Within r2SCAN+rVV10, Ba$_2$LaYS$_4$ (P2/m) is found to have an intensity reflection coefficient at 450 nm of 6 %, an intensity reflection coefficient at 550 nm of 6 %, an intensity reflection coefficient at 633 nm of 12 % and an intensity reflection coefficient at 650 nm of 17 %.